Computed values

crystal  symmetry  system  theory  total net spin on hafnium atoms [electrons]  total net spin on lutetium atoms [electrons]  total net spin on oxygen atoms [electrons]  total net spin on tantalum atoms [electrons]
monoclinic HfO2  P21/c  Lu on Hf's site next to Ta on Hf's site, charge -1, spin 1/2, about C1 symmetry  PBEsol on HSE06 geometries  0.16  0.00  0.29  0.55